Computed values

formula & symmetry & case & functional & remark & result \\
\hline
Cl-capped Si(111) with Cl bonded 1:1 to the top-layer Si atoms & - & O atom (in H2O, which has no bond to the surface; bonded to 2 H) of reacted H2O2 (split into H2O (with no bond to the surface) and O (on Si)), at a coverage of 0.87/nm² & r2SCAN+rVV10 & other products may be lower & O–H bond length 0.96 Å; z − z(top heavy atom of the adsorbate-free surface) 2.4 Å \\
a single Co adatom at a B step (with a triangular microfacet) of Mg(0001) & - & - & transition-state theory on RPBE with r2SCAN+rVV10's prefactor & the same calculation in r2SCAN+rVV10 missed its lab check on barriers; the adatom is metastable, as it's lower once it enters or rearranges the surface; only a scale, as the barrier is under 3 kT & terrace diffusion hop rate per path at 25 °C 8.9e+11 s⁻¹; terrace diffusion hop rate per path at 100 °C 1.1e+12 s⁻¹; terrace diffusion hop rate per path at 250 °C 1.3e+12 s⁻¹; terrace diffusion hop rate per path at 400 °C 1.5e+12 s⁻¹ \\
C & Fd-3m & Ru migration by the interstitial mechanism, path: the lowest for long-range travel, charge 0 & HSE06 & a change of spin could lower the barrier; a rival form or path lies close; the same calculation in r2SCAN missed its lab check & ΔV$_m$ (> 0 if the migration barrier rises under compression) 0.8 Å3; strain derivative of the migration barrier for biaxial strain in the (001) plane (tensile positive), minimum over orientations -351 meV/%; maximum ∂E$_m$/∂ε$_{biax}$ over orientations, (001) plane, tensile strain positive 191 meV/%; smallest signed change in migration barrier per unit tensile strain over all orientations, uniaxial stress along [110] -204 meV/%; upper limit over orientations of the slope of hopping barrier versus tensile strain, uniaxial loading along [110] 176 meV/% \\
ligand exchange reaction [HfF$_3$(H$_2$O)$_5$]⁺ + F⁻ → [HfF$_4$(H$_2$O)$_4$] + H$_2$O in water & - & - & ωB97M-V/SMD//B3LYP-D4 with 12 explicit outer waters & this method missed its lab check; the method's mean absolute error on like measurements is 2.5 log units & log K for binding at 25 °C 3.8; standard-state reaction Gibbs free energy (25 °C) -21.9 kJ/mol \\
indium gallium oxide (amorphous, 1 In per 5 Ga) & - & O atom (bonded to 3 Ga; 3.40 Å from the defect) at an O vacancy holding one H (charge +1; as H on metal; the missing O was bonded to 1 In and 2 Ga; nearest metals Ga at 1.8 Å, In at 2.3 Å, Ga at 3.0 Å, Ga at 3.6 Å and Ga at 3.7 Å) & HSE06 on r2SCAN geometries & such values missed their lab check; a learned potential made the glass; includes a lasting rearrangement of the glass & C_Q (e²qQ/h) of ¹⁷O 5.43 MHz \\
Ir & Fm-3m & cleavage through a sheet of interstitial H in the (111) plane, 31.27 H per nm² or 2 per primitive cell of the plane, neutral cell, cut between atomic planes 2.22 Å apart & r2SCAN & the guests by themselves already part the crystal & change in relaxed work of separation per H atom (bulk-to-surface segregation energy, negative if embrittling) -1.11 eV; relative shift of the relaxed separation work from the pure-crystal value -110.1 % \\
the reaction CH2OH* → CH2* + OH* on Rh(100) & - & - & rev-vdW-DF2 & - & C-O separation at the saddle point for the dissociating bond 1.95 Å; imaginary frequency of the transition state (magnitude, rigid slab) 370 cm^-1; total net Bader charge of the adsorbed species in the TS geometry -0.42 e; ZPE difference between transition state and initial state -0.14 eV \\
monoclinic zirconia & - & defect pair of a carbon substitutional on oxygen and a scandium substitutional on zirconium, charge +1, spin 1, on the O site with 3 Zr at a mean 2.09 Å, about C1 symmetry, nucleus: Zr with 6 O at 2.10 to 2.23 Å and 1 C at 2.37 Å, 2.37 Å from the atom with the most spin & PBEsol on HSE06 geometries & - & quadrupole interaction constant eQV_zz/h for zirconium-91 -37.6 MHz; Voronoi spin population of the atom 0.095 electrons \\
indium gallium oxide (amorphous, 2 In per 1 Ga) & - & In atom (bonded to 5 O; to 6 O without the defect; 2.43 Å from the defect) at an O vacancy holding one H (charge -1; as H on metal; the missing O was bonded to 4 In; nearest metals In at 2.0 Å, In at 2.2 Å, In at 2.4 Å, In at 2.6 Å and Ga at 3.4 Å) & LAK on r2SCAN geometries & such values missed their lab check, which had only other elements; a learned potential made the glass; it may ionize in a larger cell; metals trap two of the electrons, and in HSE06 such forms are almost never as stable as charge +1; includes a lasting rearrangement of the glass & ¹¹⁵In C_Q 110 MHz \\
hydrogenated amorphous silicon, with 10% H (modelled as H12Si108) & - & reaction Si-Si + CH3OH → Si-OCH3 + H-Si of one molecule with one Si-Si bond, at one 2.43 Å bond picked for a low product, with the attacked Si bonded to 4 Si, and the leaving Si to 4 Si at angles of 62°, 91° and 119° to the bond & PBE0-D3(BJ) on r2SCAN+rVV10 geometries & barely checked against measurements; a learned potential made the glass; other bonds change too; some cells of the glass have a lower form; probably about 0.2 eV too low, to judge by coupled cluster on molecules; a higher saddle may lie on the way & ΔE‡ (relative to the separated gas molecule and glass) 1.42 eV \\
Ir_i in amorphous MgSiO$_3$ & - & Fermi level at the middle of the band gap & PBEsol on r2SCAN geometries & not checked against measurements; a learned potential made the glass & charge state with the lowest formation energy 0.00 e \\
the reaction SiH3N(CH3)2* → N(CH3)2* + SiH3* on Si-terminated IrSi(011) (axes b < a < c) precovered with 5.1 F per nm² & - & 1.57 nm² cell & r2SCAN+rVV10//rev-vdW-DF2 & the same calculation in rev-vdW-DF2 missed its lab check on clean surfaces' barriers; the surface itself rearranges; any barrier to entering the layer is left out; only an estimate, as no saddle converged & transition-state energy relative to the gas-phase reactant -0.43 eV \\
copper dialuminide & I4/mcm & Mn_Cu-C_i pair, theta phase, supercell of 96 atoms when defect-free & RPBE on rescaled r2SCAN geometries & not checked against measurements; the functionals find different magnetic states & maximum binding energy among the configurations examined (attraction positive) 0.336 eV \\
Ni2Al3 & P-3m1 & Ga migration by the vacancy mechanism, on Al's site, paired with a vacancy of Al & optB86b-vdW on r2SCAN geometries & not checked against measurements; an upper bound; activation energies built on it missed their lab check & migration barrier within the (001) plane 0.64 eV; upper bound on the migration barrier for three-dimensional diffusion 0.98 eV; energy of the highest solute–vacancy exchange transition state above the lowest-energy solute–vacancy pair 0.43 eV \\
amorphous 3:2:1 indium-gallium-zinc oxide & - & Zn atom (bonded to 5 O at 2.01 to 2.11 Å), pristine, quenched model 7 & r2SCAN & such values missed their lab check; a learned potential made the glass & C_Q(⁶⁷Zn) 18.6 MHz; asymmetry parameter η of the electric field gradient tensor 0.61 \\
the aqueous cleavage of the Ge-O bond of Ge(OH)-OGeOH (a cluster model of GeO) by HF2⁻ & - & 3 further explicit waters, etchant at 1 mol/L, associative path & r2SCAN-D4/SMD//B3LYP-D4 & this method missed its lab check & Gibbs free energy of association of the separated reactants into the reactant complex at 25 °C 22.5 kJ/mol; Gibbs energy change from the separated reactants to the first intermediate (adduct) at 25 °C -32.1 kJ/mol; free energy of the hydrogen-transfer transition state TS2 with respect to the isolated reactants at 25 °C -24.3 kJ/mol; relative Gibbs energy of the adduct INT2 (25 °C, separated reactants as zero) -27.4 kJ/mol; Gibbs energy of the third transition state relative to the separated reactants (2 Ge-O bonds form and Ge-O breaks, 25 °C) 25.2 kJ/mol; G$_{rel}$ of the product complex (25 °C, reference: infinitely separated reactants) -52.4 kJ/mol \\
4H-silicon carbide & - & defect pair of an arsenic substitutional on silicon and a chlorine substitutional on carbon, Si on h and C on k, m = 0 μB at charge +2, m = 1 μB at charge +1, q = +1 in a metastable configuration & r2SCAN & other motions may carry the capture; the carrier moves to other atoms on the way, and a lower barrier may exist; such barriers missed their lab check, and real ones can be far lower & E$_b$ (Marcus), electron capture, q = +2 0.01 eV \\
near-interface B_Si–H complex in SiO$_2$/Si(001) model 3 & - & 7.7 Å on the silicon side of interface no. 1 & HISS & one site in one model; shallow levels aren't counted & equilibrium charge state for any Fermi level position in the Si gap 0.00 e \\
α-cristobalite SiO$_2$(101) surface with 4.9 single silanols/nm² & - & etch step (*NH)SiF3 + HF(g) + H2O(g) → *NH2 + H2O(g) + SiF4(g) (HF breaking the last Si-N back bond, with H2O as the proton's relay), A$_{cell}$ = 1.63 nm² & r2SCAN+rVV10 & this method missed its lab check on barriers; a lower path may exist; the reference surface relaxed to a lower form & E(TS) − E(separated reactants) -0.47 eV \\
monoclinic hafnium oxide & P2$_1$/c & selenium substitutional on oxygen, charge +1, spin 1/2, on the O site with 3 Hf at a mean 2.08 Å, about C1 symmetry, nucleus: Hf with 6 O at 2.04 to 2.19 Å and 1 Se at 2.49 Å, 2.49 Å from the atom with the most spin & HSE06 & this charge is never the stable one & Voronoi spin population of the atom -0.004 electrons; PAW-sphere p spin population of the atom -0.001 electrons; d-projected spin magnetization within the atom's PAW sphere -0.005 electrons \\
aqueous cleavage of the Ge-Ge bond of Ge(OH)-Ge at a corner of a ten-atom cage cut from germanium and capped with H, as on a (111) face (a cluster model of germanium) by HF & - & 3 extra explicit H2O, [etchant] = 1 M, associative pathway & r2SCAN-D4/SMD//B3LYP-D4 & this method missed its lab check & Gibbs free energy of association of the separated reactants into the reactant complex at 25 °C 11.9 kJ/mol; Gibbs free energy of the first transition state (Ge-F bond formation) relative to the separated reactants at 25 °C 101.8 kJ/mol; Gibbs energy change from the separated reactants to the first intermediate (adduct) at 25 °C 85.1 kJ/mol; relative free energy of the bond-cleaved second intermediate bearing a new group on its center (25 °C, sum of isolated reactants set to zero) 122.7 kJ/mol; ΔG(separated reactants → H-transfer TS3) at 25 °C 118.9 kJ/mol; G$_{rel}$ of the product complex (25 °C, reference: infinitely separated reactants) 17.7 kJ/mol \\
amorphous 4:1:1 indium-gallium-zinc oxide & - & O atom (neighbours Ga at 1.80 Å (which has 4 O), Ga at 1.91 Å (5 O), In at 2.08 Å (5 O)), quenched, defect-free, sample ID 6, 1 eV broadening applied, energy calibrant: measured ZnO peak & r2SCAN with half a core hole & not checked against measurements; a learned potential made the glass & O K-edge XANES peak height (absolute cross section, peak 1 of 3) 1.12 Mb; σ$_{abs}$ at O K-edge peak 2 of 3 0.91 Mb; O K-edge absorption cross section at the 3rd of 3 peaks 0.88 Mb \\
gas-phase dissociative ionization e⁻ + Sc(OEt)3 → Sc(OEt)2⁺ + OEt + 2 e⁻ & - & - & PBE0-D3(BJ)//ωB97X-D3(BJ) & not checked against measurements; a structure keeps a stray imaginary mode & 0 K thermochemical threshold energy 10.23 eV \\
elementary step Si$_3$H$_8$* → SiH$_3$SiH$_2$SiH$_2$* + H* on tetragonal MoSi$_2$(112) (Si termination) with CO pre-adsorbed at 9.7 per nm² & - & slab cell with a surface area of 1.24 nm² & rev-vdW-DF2 & this method missed its lab check on clean surfaces' barriers; the surface itself rearranges; the layer rearranges into a lower form than its reference; the layer has a lower arrangement that the search missed; counts from the reactant's rearranged layer; the top may be too high, as its layer is in a higher form than the reactant's; may include a further rebuilding of the surface; the top lies below the separated reactants or products & energy barrier for the surface reaction from the adsorbed initial state 0.78 eV \\
gaseous Cu(nacnac)(OH2) & - & name: aqua(N,N'-dimethyl-2,4-pentanediiminato)copper & r2SCAN-D4//ωB97X-D3(BJ) & not checked against measurements; the ion is at best metastable; a dipole-bound anion wouldn't show in this basis & EA (adiabatic, anion made up of loosely associated fragments) 0.10 eV \\
titanium disilicide & Fddd & magnesium atoms randomly occupying titanium lattice sites, concentration 36% on the titanium sublattice, 11.9 per 100 sites overall & PBEsol & - & Fermi-level DOS per atom 0.41 states/(eV atom) \\
the aqueous cleavage of the Si-O bond of Si(NH2)3-OSiH3 (a cluster model of silicon oxynitride) by H2F3⁻ & - & 3 further explicit waters, etchant at 1 mol/L, associative path & ωB97M-V/SMD//B3LYP-D4 & this method missed its lab check; the change with temperature is unreliable; probably overstates the barrier, as another protonated group would leave first & Gibbs energy of activation at 80 °C taken as the largest increase from the reactants or any preceding minimum on or off the reaction path 84.3 kJ/mol; log10(k$_{Eyring}$/s⁻¹) per bond at 80 °C with 1 mol/L etchant 0.4 \\
La$_2$O$_3$(0001) (hexagonal phase, clean surface) & - & Cl atom (bonded to 2 La of the surface) of reacted Si2Cl6 (split into Cl4Si2 (on La and O) and 2 × Cl (on La)), at a coverage of 0.83/nm² & PBEsol ΔSCF on r2SCAN+rVV10 geometries & not checked against measurements; other products may be lower; a little less sure, as it converged slowly & Cl 2p3/2 BE shift (reference: Cl attached to Si in Si$_2$Cl$_6$ vapor) -4.21 eV \\
amorphous 5:1:3 indium-gallium-zinc oxide & - & O atom (bonded to 3 In and 1 Zn; 3.68 Å from the defect) at an O vacancy holding one H (charge +1; as H on metal; the missing O was bonded to 4 In; nearest metals In at 2.0 Å, In at 2.0 Å, In at 2.3 Å, In at 3.6 Å and In at 3.6 Å) & r2SCAN & such values missed their lab check; a learned potential made the glass & C_Q (e²qQ/h) of ¹⁷O 1.43 MHz; asymmetry parameter η of the electric field gradient tensor 0.20 \\
Ru-site V in amorphous Ru$_{50}$Zr$_{50}$ & - & unweighted average over sites & PBEsol on r2SCAN geometries & not checked against measurements; a learned potential made the glass; some hops end in hardly any well; sites were chosen for an easy hop of the host's atom & vacancy exchange barrier with a neighboring Ru vacancy 1.33 eV \\
bare Ge(111), with adatoms and rest atoms (2×2) & - & etch step CF3I(g) → CF3 (on 1 Ge) + I (on 1 Ge) (CF3I breaking its C-I bond), A$_{cell}$ = 1.66 nm² & HSE06-D3(BJ)//r2SCAN+rVV10 & its k-points omit Γ, so the gap may be too wide & calculated thin-slab energy gap before the reaction step, taking surface states into account 0.86 eV; E$_{HOMO}$ − E$_{vac}$ of the slab before reaction -4.87 eV; LUMO level of the slab before the etch step (E$_{vac}$ = 0) -4.01 eV; calculated transition-state bandgap of the thin slab with surface states 0.84 eV; calculated thin-slab band gap including surface states with the products adsorbed 0.79 eV \\
Pd2Si & P-62m & K on Pd's site, the lowest of the inequivalent sites & r2SCAN & not checked against measurements & solution energy of K relative to bulk K and bulk Pd 2.51 eV \\